GGA-PBEsol gives Y4C3 (I-43d) (at a pressure of 4.5 GPa) a cell volume per atom of 16.1 Å^3/atom.
GGA-PBEsol gives NaLaTi2O6 (P4/mmm) ((100) plane strained biaxially by -2%) a cell volume per atom of 11.2 Å^3/atom.
GAM predicts that Hg5STe4 (Imm2) ((010) plane strained biaxially by +3%) has a cell volume per atom of 38.5 Å^3/atom.
GGA-PBEsol predicts that Pb3SSe2 (P-3m1) has a cell volume per atom of 27.4 Å^3/atom.
HSE06 gives SnB2O3F2 (P31m) a cell volume per atom of 10.8 Å^3/atom.
HSE06 predicts that La2AsPO8 (I-4) has a cell volume per atom of 12.8 Å^3/atom.
HSE03 gives Ir4ZnGa3 (R-3m) a cell volume per atom of 13.7 Å^3/atom.
vdW-DF2 predicts that BaMn2Ge2 (I4/mmm) (spin-paired calculation) has a cell volume per atom of 22.4 Å^3/atom.